Calculated properties

CdGeTeO6 in No. 162 by mBEEF -> D(E) averaged from about 0.4 eV below to about 0.4 eV above E_F 0.585 states/eV per atom
VTi3S4Te4 in No. 156 by r2SCAN+rVV10 -> D(E) averaged from about 0.4 eV below to about 0.4 eV above E_F 0.507 states/eV per atom, DOS spin polarization near E_F 20.22 %, largest atomic spin magnetic moment 1.500 μ_B
Sr6LiMgIn4 in No. 12, -1% uniaxial deformation along [100] by r2SCAN -> D(E) averaged from about 0.4 eV below to about 0.4 eV above E_F 0.669 states/eV per atom
Ni9AlSn2 in I4/mmm, I4/mmm order with 67% unlike pairs by r2SCAN -> D(E) averaged from about 0.4 eV below to about 0.4 eV above E_F 0.681 states/eV per atom, DOS spin polarization near E_F -29.43 %, largest atomic spin magnetic moment 0.231 μ_B
Sc2Ni9Ga in P4/mmm, +1.2% biaxial strain in the (001) plane by HSEsol -> D(E) averaged from about 0.4 eV below to about 0.4 eV above E_F 0.237 states/eV per atom, DOS spin polarization near E_F -38.10 %, largest atomic spin magnetic moment 0.657 μ_B
LiMgCu12Al2 in Imm2, +1.6% biaxial strain in the (010) plane by r2SCAN -> D(E) averaged from about 0.4 eV below to about 0.4 eV above E_F 0.260 states/eV per atom, E_strain 5.081 meV per atom, mean in-plane stress (negative in compression) 4.080 GPa
Sr3TiFe2O9 in No. 123 by rSCAN -> D(E) averaged from about 0.4 eV below to about 0.4 eV above E_F 0.111 states/eV per atom, DOS spin polarization near E_F 24.97 %, largest atomic spin magnetic moment 3.406 μ_B
Cr3GaC2 in No. 194 by HSE06 -> D(E) averaged from about 0.4 eV below to about 0.4 eV above E_F 0.236 states/eV per atom, DOS spin polarization near E_F 22.64 %, largest atomic spin magnetic moment 2.641 μ_B